Calculated properties

[PBE] GeC2O6 (C222): effective mass of electrons = 0.72 mₑ
[r²SCAN] LiLaZrTiO6 (P2/m): effective mass of electrons = 0.77 mₑ